Computed values

r2SCAN gives NbV2Mo6 (space group P-1) an interband ε2 (3 eV) of 23 and an interband ε2 (5 eV) of 16.